Calculated properties

We ran HSE06 on the (11-20) facet of hexagonal BaCdOS (P63mc, No. 186) (film thickness 4.2 Å) and found that its electron affinity is 1.77 eV.

We ran r2SCAN+rVV10 on the (0 0 1) facet of Gd2S3-type yttrium oxide (Pnma, No. 62) (film thickness 19.2 Å) and found that its electron affinity is 1.44 eV. In experiments on Y2O3 (Ia-3), the electron affinity is 1.84 eV.

When the (1 0 1) facet of tetragonal K2MnCl4Br2 (I4/mmm, No. 139) (film thickness 11.3 Å) is calculated with r²SCAN, the electron affinity is 5.71 eV.

When a sheet of InGaSeTe is calculated with r²SCAN (remark: doubtful), the electron affinity is 4.71 eV.